Simulation summary

r2SCAN run on Mo3 S2 Se4, freestanding sheet finished: calculated widest gap near the Fermi level = 1.601 eV, calculated gap between filled and empty levels = 1.601 eV